Computed values

wurtzite GaN with Zn on 12.5% of the cation sites and Hf on 12.5% of the cation sites (stress-free, one quasi-random Ga36Zn6Hf6N48 cell, uniform polarization reversal through the layered hexagonal structure) was studied in HSE06 on r2SCAN+rVV10 geometries (remark: not checked against measurements), where its transition-state energy for polarization switching, relative to the initial polar state equals 314.0 meV per formula unit.